| compound | space group | case | functional | remark | result | experiment |
|---|---|---|---|---|---|---|
| Rb2Ni9In2Sn5 | P-3m1 | - | r2SCAN+rVV10 | - | crystal density 7.32 g/cm^3; E_hull (compound itself excluded from the hull) 70 meV/atom; atomization energy per atom 3.97 eV atom⁻¹; N(EF) 0.74 per eV per atom | - |
| Zr6Pb4C3 | R-3m | - | r²SCAN | - | cell volume per atom 20 Å^3/atom | - |
| RhNbO4 | Cmmm | - | r²SCAN | - | cell volume per atom 11 Å^3/atom | - |
| PbCe8Cu2O20 | I41/a | - | r²SCAN | the magnetic order is undecided | net spin moment 0.0 Bohr magnetons per atom | - |
| Li3IrPt4 | P3m1 | - | r2SCAN+rVV10 | - | crystal density 14.88 g/cm^3; E_hull (compound itself excluded from the hull) 161 meV/atom; atomization energy per atom 4.95 eV atom⁻¹; N(EF) 0.45 per eV per atom | - |
| Li2VCl6 | R-3 | orbitals: Cl Li V | the single-layer tool (HSE06, on r2SCAN+rVV10's structure) | - | isolated monolayer bandgap (HSE06) 2.40 eV | - |
| calcium subnitride (Ca2N) | Fd-3m | - | r2SCAN+rVV10 | - | rigidity modulus 26 GPa; Young's modulus of elasticity 67 GPa | - |
| Mn2Rh3Sb | P-3m1 | (0001) surface | r²SCAN | - | work function 3.8 eV | - |
| Cu24Al7Pb | Fm-3m | Pb in dilute solid solution | r²SCAN | - | impurity solution enthalpy 1.66 eV; E_sol(dopant) at the solubility limit 1.66 eV; solute misfit volume ΔV 11.9 Å³; Eb (solute–vacancy) 0.45 eV | - |
| BeZn15 | P-6m2 | - | r2SCAN+rVV10 | - | crystal density 7.53 g/cm^3; E_hull (compound itself excluded from the hull) 34 meV/atom; atomization energy per atom 1.79 eV atom⁻¹; N(EF) 0.17 per eV per atom | - |
| SrLaCuTe3 | Pnma | neutral point defect V_Te | r²SCAN | - | change in net magnetic moment per vacancy 0.00 μB | - |
| MgHf23C12N12 | Pm | - | r²SCAN | - | bulk elastic modulus 257 GPa | - |
| CuHgBeGaTe4 | I-4 | - | r²SCAN | - | formation energy per atom -0.3 eV atom⁻¹ | - |
| Mo2Ni21B7 | Fm-3m | - | r²SCAN | - | crystal density 8.75 g/cm^3; E_hull (compound itself excluded from the hull) 86 meV/atom; atomization energy per atom 5.24 eV atom⁻¹; N(EF) 0.81 per eV per atom | - |
| KCrP | P4/nmm | compare: mixture | LDA against the same mixture relaxed again | - | ΔE_LDA vs. competing-phase mixture -51 meV/atom | - |
| Sc2Ti3C4 | C2/m | - | r²SCAN | the magnetic order is undecided | maximum magnetic moment on an individual atom 0.03 μB; spontaneous magnetization 0.04 T; Fermi-level spin polarization magnitude 48 % | - |
| MnRh2ZnSb | P3m1 | - | r²SCAN | the magnetic order is undecided | maximum magnetic moment on an individual atom 3.98 μB; spontaneous magnetization 0.56 T; Fermi-level spin polarization magnitude 7 %; energy by which FM order is favored over the best competing order 3 meV per magnetic atom | - |
| β-GaS | P63/mmc | - | optB86b-vdW | - | crystal density 3.86 g/cm^3; E_hull (compound itself excluded from the hull) -89 meV/atom | density 3.86 g/cm³ (298 K) |
| CuGeSiO5 | P21/m | - | r2SCAN+U+rVV10 | - | maximum magnetic moment on an individual atom 0.74 μB; spontaneous magnetization 0.00 T; energy by which FM order is favored over the best competing order -2 meV per magnetic atom | - |
| Ni2PdGe2 | P4/nmm | (001) surface plane | the study of adsorption in HSE06 (starting from r2SCAN's structures) | - | CO adsorption energy (HSE06) -0.02 eV | - |
| FeNb2O3 | P4/mmm | - | PBEsol | - | crystal density 6.96 g/cm^3; E_hull (compound itself excluded from the hull) 279 meV/atom; N(EF) 0.36 per eV per atom | - |
| BaCu2O4 | Pnma | - | r²SCAN | - | computed bandgap energy 1.2 eV | - |
| TaPd12Al3 | P4/mmm | (001) surface plane | r²SCAN | - | surface energy γ 1.6 J m⁻² | - |
| NaAlSiTeSe2S | P1 | - | r2SCAN+rVV10 | - | formation energy per atom -0.9 eV atom⁻¹ | - |